Q: What does r²SCAN+rVV10 give for VSi2 (vanadium disilicide) (space group #70) (-0.5% biaxial strain in the (100) plane)?
A: The calculated band gap is 0.00 eV.
As measured, unstrained VSi2 (P6222) has a band gap of 0 eV (a metal, no gap).